germanium(II) selenide (No. 31), start: r²SCAN, carriers: electrons by G0W0 from r2SCAN, with spin-orbit coupling where it matters, at 300 K => density-of-states mass of the electrons by G0W0 0.33 mₑ
MoCrRh₆ (No. 187) by r2SCAN+rVV10 => magnetic moment 0.00 μB/atom
Fe₇Al (No. 166) by r²SCAN => bulk modulus 161 GPa
calcium fluorotitanate (No. 225) by r²SCAN => formation energy -3.91 eV/atom
LaCrC2 (P63/mmc) by r²SCAN => formation energy -0.08 eV/atom
AgThNTe (No. 129) by r²SCAN => density 9.01 g/cm³, energy above competing phases -3 meV/atom, cohesive energy 5.31 eV/atom
AlSi₃N₅ (No. 11) by r²SCAN => volume 10.7 Å³/atom
Mn3SiSe5 (P2221) by r2SCAN+rVV10 => theoretical band gap 2.05 eV
LaFeAlGe₂ (No. 156) by r²SCAN => magnetic moment 0.00 μB/atom
Bi₃O₂S₃(001) slab (No. 139) by r2SCAN+D4 => ionization potential 4.75 eV
Sn₃Se₇ (No. 1) by r2SCAN+rVV10 => magnetic moment 0.00 μB/atom
Ca₂TiTcO₆(112̄) slab (No. 14) by r²SCAN => ionization potential 4.91 eV